Simulation summary

compound; theory; result
MoH(CO)2 adsorbate on Mo(110); rev-vdW-DF2; "shortest Mo(adsorbate)–Mo(surface) bond length 2.39 Å; shortest C-Mo distance (adsorbate C, surface Mo) 2.09 Å; shortest O-Mo distance (adsorbate O, surface Mo) 2.10 Å; shortest H-Mo distance (adsorbate H, surface Mo) 1.92 Å; longest intra-adsorbate Mo-C bond length 2.36 Å; Mo–O bond distance in the adsorbate 2.04 Å"
MoBr on β-Mo2N(001) with both Mo and N atoms in the terminating layer; rev-vdW-DF2; "shortest Mo(adsorbate)–Mo(surface) bond length 2.56 Å; Mo–Br bond distance in the adsorbate 2.42 Å"